## KSbSe3 in P-1
HSE06 results
computed E$_{g}$^dir: 1.58 eV

## anti-K2NiF4-type Ca$_{4}$Bi$_{2}$O
r²SCAN+rVV10 results
computed E$_{g}$^dir: 1.45 eV

## Li2PdBi in F-43m
r²SCAN results
density ρ: 7.82 g/cm³
ΔE vs. competing phases: -14 meV/atom
DOS(E$_{F}$): 0.32 per eV per atom

## Li$_{5}$Mn$_{4}$O$_{10}$ in C2, no. 5
r²SCAN+U results
density ρ: 4.10 g/cm³
ΔE vs. competing phases: 73 meV/atom

## EuTcH$_{8}$ in P4/nnc, no. 126
r²SCAN results
maximum atomic magnetic moment μ$_{max}$: 6.47 Bohr magnetons
spontaneous magnetization: 0.81 T
absolute value of the spin polarization at E$_{F}$: 100 %
energy gain of the FM state over the most stable alternative spin configuration: 5 meV per magnetic atom

## NbCoAs in Pnma, no. 62, compare: mixture
PBEsol results
PBEsol equilibrium volume: 13.61 Å³ per atom
E$_{f}$ (PBEsol): -0.608 eV per atom
largest magnetic moment on any atom in GGA-PBEsol: 0.00 Bohr magnetons

## GdGaTeO6 in P-31c
PBE results
maximum atomic magnetic moment μ$_{max}$: 6.82 Bohr magnetons
spontaneous magnetization: 0.00 T
energy gain of the FM state over the most stable alternative spin configuration: 0.0 meV per magnetic atom

## TaVMo$_{2}$C$_{4}$ in P$\bar{3}$m1, no. 164
r²SCAN results
density ρ: 9.62 g/cm³
ΔE vs. competing phases: 107 meV/atom
cohesive energy of the solid: 7.09 eV per atom
DOS(E$_{F}$): 0.42 per eV per atom

## BaNi$_{2}$Ge$_{2}$ in C2/m, no. 12
PBEsol, Reuss's bound at 300 K results
PBEsol Reuss bulk modulus K$_{R}$ at 300 K: 55 GPa

## Li$_{4}$CrBr$_{6}$F in F$\bar{4}$3m, no. 216
r²SCAN+U results
total magnetic moment per atom: 0.00 μ_B/atom

## Tl$_{3}$InCl$_{6}$ in Fm$\bar{3}$m, no. 225
a fit to the RPA's screening (on r²SCAN's bands) results
screening parameter: 1.16 Å⁻¹

## Ba4Cr2WMoO12 in R-3m
r²SCAN+U results
total magnetic moment per atom: 0.00 μ_B/atom

## BaSrCe2O6 in P21/m
HSE06 results
computed bandgap energy: 4.17 eV

## Ca$_{2}$NiGe$_{6}$ in C2/m, no. 12
r²SCAN results
E$_{form}$: -0.41 eV per atom

## YOsB in Pnma, no spin
r²SCAN results
volume: 17.8 Å³ per atom

## LiAuI$_{4}$ in P2$_{1}$/c, no. 14
optB86b-vdW results
density ρ: 5.69 g/cm³
ΔE vs. competing phases: 35 meV/atom

## NbNi$_{3}$B$_{4}$ in P6$_{3}$/m, no. 176
PBE results
E$_{form}$: -0.39 eV per atom

## TlAu$_{3}$S$_{2}$ in P$\bar{3}$m1, no. 164
r²SCAN results
volume: 26.1 Å³ per atom

## actinium trichloride (AcCl$_{3}$) in P6$_{3}$/m, no. 176
r²SCAN results
shear modulus G: 16 GPa
E: 41 GPa

## Cs2ScAlS4 in I-4
r²SCAN+rVV10 results
volume: 30.6 Å³ per atom

## La2Mn2Ti2O11 in Cm
r²SCAN results
maximum atomic magnetic moment μ$_{max}$: 2.44 Bohr magnetons
spontaneous magnetization: 0.00 T
energy gain of the FM state over the most stable alternative spin configuration: -2 meV per magnetic atom

## SrSnSiO5 in C2/c
PBEsol, Reuss's bound at 300 K results
PBEsol Reuss bulk modulus K$_{R}$ at 300 K: 112 GPa

## TlCrS$_{2}$ in Cm, no. 8
PBE results
density ρ: 5.96 g/cm³
ΔE vs. competing phases: 27 meV/atom
cohesive energy of the solid: 3.65 eV per atom

## Pb$_{3}$ScAl$_{3}$O$_{6}$(PO$_{4}$)$_{2}$ in P321, no. 150
r²SCAN results
ε$_{∞}$ (r2SCAN): 3.59

## Hf$_{4}$Rh$_{3}$B$_{3}$ in Pm$\bar{3}$m, no. 221
r²SCAN results
total magnetic moment per atom: 0.00 μ_B/atom

## MgMoTeO6 in P21212
r²SCAN+rVV10 results
computed bandgap energy: 3.32 eV

## LiCo$_{2}$O$_{3}$ in Immm, no. 71
r²SCAN results
computed bandgap energy: 0.00 eV

## BaCuBi in P63/mmc, compare: mixture
LDA against the same mixture results
LDA energy relative to the mixture of competing phases: 69 meV/atom

## TlVHBr$_{2}$ in Cmcm, no. 63
HSE06 results
total magnetic moment per atom: 0.00 μ_B/atom

## vanadium dioxyfluoride (VO$_{2}$F) in Pm, no. 6
r²SCAN+U+rVV10 results
computed E$_{g}$^dir: 2.32 eV

## KAuO in Imma
HSE06 results
E$_{form}$: -0.79 eV per atom

## YbTa$_{4}$Ge$_{4}$ in P$\bar{1}$, no. 2
r²SCAN results
volume: 17.3 Å³ per atom